Computed values

## Hf3Zr3FeSe2 in P31m, #157
mBEEF results
remark: doubtful: it includes the strain energy of another functional's geometry
heat of formation: -0.61 eV/atom